Formula & Space group & System & Functional & Remark & net spin within the atom's Voronoi cell [electrons] \\
\hline
diamond cubic Si & #227 & interstitial tantalum atom (Ta_i), charge 0, spin 1/2, about C3v symmetry, nucleus: Si with 4 Si at 2.35 to 2.36 Å, 6.09 Å from the atom with the most spin, mean of 6 alike & DD-PBE0 on HSE06 geometries & sensitive to the k-mesh & 0.006 \\